| crystal | symmetry | case | method | remark | result |
|---|---|---|---|---|---|
| non-crystalline In–Ga–Zn oxide with [In]:[Ga]:[Zn] = 1:4:1 | - | Ga atom (bonded to 5 O; 3.92 Å from the defect) at interstitial H (charge -1; as a hydroxyl; nearest metals Ga at 2.5 Å, Zn at 2.7 Å, In at 2.7 Å, Ga at 3.0 Å and In at 3.0 Å) | LAK on r2SCAN geometries | such values missed their lab check; a learned potential made the glass; it may ionize in a larger cell; metals trap two of the electrons, and in HSE06 such forms are almost never as stable as charge +1; includes a lasting rearrangement of the glass | quadrupole coupling C_Q of ⁷¹Ga -19.0 MHz |
| clean Rh(111) | - | band of the symmetric C-H stretch of CH3 bonded to Al and Rh (one mode per cell) at the reacting site before the step Cl* + AlMe2* → AlMe2Cl (earlier: AlMe2Cl monomer dissociates at its bond to Cl), 1.0 nm² cell | r2SCAN+rVV10 | not checked against measurements | infrared intensity (per cell, field normal to the surface) 2.7 km/mol |
| polar-face SiO2/4H-SiC structure with one Si atom near the interface replaced by C | - | 2.3 Å into the amorphous SiO2 from interface 2, the C face, (000-1), of 4H-SiC against SiO2, at a site bonded to 4 O | DFT-HSE06 | one site in one model; shallow levels aren't counted; includes a wider rearrangement of the stack; involves a charge that breaks a bond of the interface's own | stable charge with the Fermi level at the VBM of 4H-SiC 0.00 e; stable charge with the Fermi level at the CBM of 4H-SiC -2 e |
| amorphous Ga-Zn oxide (Ga:Zn = 2:1) | - | O atom (bonded to 2 Ga and 1 Zn at 1.82 to 1.88 Å), defect-free, quenched sample 7 | r2SCAN with semicore states | such values missed their lab check; a learned potential made the glass | quadrupole coupling C_Q of ¹⁷O 4.60 MHz |
| non-crystalline In–Ga–Zn oxide with [In]:[Ga]:[Zn] = 1:3:6 | - | O atom (neighbours Ga at 1.85 Å (which has 4 O), Ga at 1.86 Å (4 O), Zn at 1.95 Å (4 O); 3.64 Å from the defect) at an O vacancy holding two H (charge 0; as two H on metals; the missing O was bonded to 1 Ga and 3 Zn; nearest metals Ga at 1.6 Å, Zn at 2.1 Å, Zn at 2.2 Å, Zn at 2.7 Å and Zn at 3.4 Å) | LAK ΔSCF on r2SCAN geometries | not checked against measurements; a learned potential made the glass | core-level O 1s binding-energy shift (relative to its element's mean in the defect-free film) 0.39 eV |
| Mg on a Ni site at the Σ9 (221)[1-10] symmetric tilt grain boundary of CsCl-structured NiAl | - | substituting on the most compressed Ni site, one solute atom per 0.74 nm² | DFT-r2SCAN | not checked against measurements | segregation energy from a substitutional site in bulk NiAl (negative if bound) -0.63 eV |
| β-Si3N4(0001) surface terminated with 6.0 NH2 and 6.0 NH per nm² | - | band of the N-H stretch of hydrogen-bonded NH bonded to Mo and Si (one mode per cell) at the reacting site after the step N-H* + Mo(NtBu)2(NMe2)2 → N-Mo(NtBu)2(NMe2)* + HNMe2, 1.5 nm² cell | r2SCAN+rVV10 | such values missed their lab check in r2SCAN+rVV10; the product may have lower forms; rough for a hydrogen-bonded group | anharmonic wavenumber (Morse estimate) 3165 cm-1 |
| aqueous oxidation of the Si-Si bond of Si(OH)3-SiH2PH2 (a cluster model of phosphorus-doped silicon) by H2O2 | - | 3 further explicit waters, etchant at 1 mol/L, multistep oxidation | ωB97M-V/C-PCM//B3LYP-D4 | this method missed its lab check; the change with temperature is unreliable | log10 of the Eyring rate per bond in s⁻¹ (80 °C, 1 mol/L of etchant) -3.4 |
| α-quartz SiO2(0001) terminated by geminal silanols at 9.7 per nm² | - | reaction O-H* + AlMe3 → O-AlMe2* + CH4 (first ligand exchange), 1.44 nm² cell | r2SCAN+rVV10 | not checked against measurements | adsorption energy before reaction (negative if bound) -1.05 eV; reaction energy (from the separated reactants to the separated products) -2.02 eV; reaction energy (from the separated reactants to the separated products, at the best site found) -2.87 eV; reaction energy (from the separated reactants to the adsorbed products, before desorption) -2.21 eV; desorption energy of the gaseous product 0.19 eV |
| •N≡Ga3 dangling bond with an added F, near the interface of SiO2 on polar-face Al0.25Ga0.75N | - | 1.1 Å into the Al0.25Ga0.75N from interface 2, the N face, (000-1), of Al0.25Ga0.75N against SiO2 | TASK | one site in one model; a metastable level in HSE06; a lower structure may be missing; the carrier is trapped on other atoms nearby; the same calculation in HSE06 missed its lab check | transition level above valence band of Al0.25Ga0.75N (+1/0) 0.27 eV |
| MgZn7Se8 | F-43m | Ti on Zn's site, an ordered alloy, on the 4b site with 4 Se neighbours at a mean 2.47 Å, with the pure elements as reservoirs | r2SCAN with HSE06 band edges | not checked against measurements | formation energy with Fermi level in mid gap -0.18 eV; most stable charge with Fermi level in mid gap 1 e |
| an extra Rh atom in amorphous Na2Si2O5 | - | charge 0, mean over cells | r2SCAN+rVV10 on r2SCAN geometries | not checked against measurements; a learned potential made the glass | barrier to migrate 10 Å from its lowest site 1.64 eV |
| SiH4 adsorbed on the Ni/Si-terminated (111) surface of NiSi precovered with 1.9 Me-amd per nm² | - | 1.54 nm² cell, Me-amd: N,N'-dimethylacetamidinate | r2SCAN+rVV10//rev-vdW-DF2 | the same calculation in rev-vdW-DF2 missed its lab check on clean surfaces; an adsorbed state may be short-lived; the search may have missed a lower arrangement of the layer; the clean surface's cell may differ in width | change in adsorption energy from the clean surface (positive if weaker) 0.06 eV |
| elementary step Ir(CH2CHCH2)2(CH2CHCH)* + * → Ir(CH2CHCH2)2* + CH2CHCH* on Ir(100) | - | - | rev-vdW-DF2 | this method missed its lab check | activation barrier from the adsorbed reactant 0.34 eV |
| bond scission of adsorbed CHCHCHCHCHCH that gives CHCHCHCHCHC* and H* on platinum (111) | - | - | rev-vdW-DF2 | not checked against measurements | reaction energy (each species adsorbed separately) -0.07 eV |
| Si–H bond-breaking reaction of SiH(OH)2-H with water in the aqueous phase | - | 3 further explicit waters, in pure water, associative path | PBE0-D3(BJ)/SMD//B3LYP-D4 | this method missed its lab check; in ωB97M-V/SMD it lies below a neighboring minimum, so is no barrier from that side | Gibbs energy of the first transition state relative to the separated reactants (Si-O forms and H transfer, 25 °C) 68.7 kJ/mol |
| α-AlF3(01-12) at its sixfold-coordinated site | - | reaction Al(PEt3)* + 3 F* → Al vacancy + AlF3(PEt3)(g) at a top Al atom (originally bonded to 6 F), 1.92 nm² cell | ωB97M-V//r2SCAN+rVV10 | not checked against measurements; a state may be metastable | desorption energy of the etch product 5.80 eV |
| bixbyite diindium trioxide | - | substitutional Ir on the In site, charge +3, spin 3/2, on the In site with 6 O at a mean 2.18 Å, about S6 symmetry, nucleus: O with 4 In at 2.09 to 2.29 Å, 4.02 Å from the atom with the most spin, mean of 6 alike | r2SCAN on HSE06 geometries | - | quadrupole coupling eQVzz/h of ¹⁷O -1.66 MHz; net spin on the atom (in its Voronoi cell) 0.044 electrons |
| amorphous indium-zinc oxide (1:3 In:Zn) | - | O atom (bonded to 2 In and 2 Zn; 3.90 Å from the defect) at an O vacancy (charge 0; the missing O was bonded to 3 In and 1 Zn; nearest metals In at 1.8 Å, In at 2.0 Å, Zn at 2.5 Å, In at 2.7 Å and In at 3.5 Å) | LAK on r2SCAN geometries | such values missed their lab check; a learned potential made the glass; it may ionize in a larger cell; the sign means little, as η is near 1 | quadrupole coupling C_Q of ¹⁷O -2.58 MHz |
| ordered Hf0.5Zr0.5O2 | Pc | complex formed by substitutional Al on the Zr site and substitutional Ta on the Hf site, polar orthorhombic phase, Hf and Zr in alternate (001) planes, charge +1, spin 1/2, about C1 symmetry, nucleus: O with 1 Al at 1.96 Å, 1 Hf at 2.32 Å and 1 Zr at 2.48 Å, with the most spin | r2SCAN on HSE06 geometries | a lower, rearranged state exists; in a test radical the isotropic part was over 25% off the all-electron value | isotropic ¹⁷O hyperfine coupling a -94.0 MHz; axial ¹⁷O hyperfine coupling b (A∥ = a + 2b) -114 MHz |
| the reactant complex of the gas-phase protolysis Al(CH3)3 + PH3 → Al(CH3)2(PH2) + CH4 | - | singlet | ωB97M-V//ωB97X-D3(BJ) | not checked against measurements | enthalpy at 298 K relative to the separated reactants -37.8 kJ/mol |
| the aqueous oxidation of the Si-Ge bond of Si(OH)-Ge at a corner of a ten-atom cage cut from silicon and capped with H, as on a (111) face, with Si elsewhere (a cluster model of SiGe) by HO2⁻ | - | 3 further explicit waters, etchant at 1 mol/L, multistep oxidation | r2SCAN-D4/SMD//B3LYP-D4 | this method missed its lab check; ωB97M-V's barriers for Ge and SiGe are far above those from measured etch rates | Gibbs energy barrier at 25 °C (largest rise from the reactants or any minimum reached first) 46.2 kJ/mol; log10 of the Eyring rate per bond in s⁻¹ (25 °C, 1 mol/L of etchant) 4.7 |
| Ge(111), with one H on each top Ge atom, after replacing 0.8 H per nm² by Br | - | removal of one surface atom as GeBr(g), 1.25 nm² cell | rev-vdW-DF2//r2SCAN+rVV10 | not checked against measurements; an upper bound | removal energy (at the easiest site found, with any ligands taken from the surface) 4.17 eV |
| hexagonal niobium diboride | P6/mmm | V_Nb–F complex, F next to 1 B, host B displaced off the lattice sites, including the vacancy's formation, F taken from F2 gas, removed Nb referred to the pure element | DFT-r2SCAN | not checked against measurements; the real crystal is probably full of vacancies, unlike this ideal one | solution energy (without zero-point energy) 1.26 eV; solution energy (with zero-point energy) 1.32 eV |
| [Ir(C2O4)(H2O)4]⁺ in aqueous solution | - | octahedral, singlet, ligand bound by 2 carboxyl O; ligand, in any protonation state: oxalate | B3LYP-D4/C-PCM with no outer waters | - | highest harmonic wavenumber 3770 cm-1 |
| first transition state in the aqueous oxidation of the Ge-Ge bond of Ge(OGeH3)3-GeH3 (a cluster model of germanium under its native oxide) by peracetic acid | - | 3 further explicit waters, etchant at 1 mol/L, multistep oxidation; at this point: Ge-O forms and 2 H transfers | ωB97M-V/SMD//B3LYP-D4 | a structure keeps a stray imaginary mode; the vibrations don't confirm a saddle | Ge-Ge Wiberg bond order (bond to the leaving group) 0.90; intrinsic atomic orbital charge on the central Ge 1.29 e; intrinsic atomic orbital charge on the leaving Ge 0.32 e; Ge-O Wiberg bond order (forming bond) 0.13 |
| cubic ruthenium monoaluminide | Pm-3m | vacancy-assisted vanadium migration, starting from V on Ru's site and a vacancy of Ru, whose lowest pair has V moved to Al's site | RPBE on r2SCAN geometries | the same calculation in r2SCAN missed its lab check; an upper bound | activation energy of diffusion at a fixed vacancy concentration 1.51 eV |
| tetragonal diplatinum silicide | I4/mmm | unsupported nanowire of diameter 0.8 nm with its axis along [110], made, 18 atoms per repeat, as Pt12Si6 | PBEsol + non-self-consistent spin-orbit coupling on rescaled r2SCAN geometries | - | density of states at the Fermi level (broadened, with the Fermi level inside its gap) 0.195 states/(eV atom) |
| (001) face of fluorinated anatase TiO2 (terminal F: 4.7 per nm²) after 1.6 O per nm² were each replaced by 2 F atoms | - | reaction O(surface) + F2(g) → 2 F(surface) + 1/2 O2(g), 1.28 nm² cell | rev-vdW-DF2//r2SCAN+rVV10 | not checked against measurements; a rebuilt layer, which a real surface needn't reach | mean reaction energy (from zero up to this coverage) -4.26 eV |
| non-crystalline In–Ga–Zn oxide with [In]:[Ga]:[Zn] = 10:1:1 | - | O atom (bonded to 4 In; 3.39 Å from the defect) at interstitial H (charge +1; as a hydroxyl; nearest metals In at 2.5 Å, In at 2.6 Å, In at 2.6 Å, In at 2.7 Å and In at 3.2 Å) | DFT-r2SCAN | not checked against measurements; a learned potential made the glass; without the cell's charged background, about 0.2 eV higher per unit of positive charge; with the core hole its sign may differ | initial-state O 1s binding-energy shift (relative to its element's mean in the defect-free film) -0.13 eV; initial-state O 1s binding-energy shift (relative to the same atom without the defect) 0.20 eV |
| Ni atom dissolved interstitially in amorphous Ta2O5 | - | charge +2, mean over cells | DFT-r2SCAN | a learned potential made the glass | Bader charge of Ni (at the start of migration) 1.35 e; net spin moment (at the start of migration) 2 μB; distance from Ni to its nearest atom (at the start of migration) 1.96 Å; strain energy of the glass (at the start of migration) 2.09 eV |
| clean W(110) | - | C atom (bonded to H, O and 2 C) of intact adsorbed AlMe2(OiPr), coverage 0.88 per nm² | RPBE ΔSCF on r2SCAN+rVV10 geometries | not checked against measurements; at best metastable, as a reacted form is lower | core-level C 1s binding-energy shift (relative to C bonded to H, O and 2 C in gaseous AlMe2(OiPr), after adding the adsorbate-free surface's work function) -0.90 eV |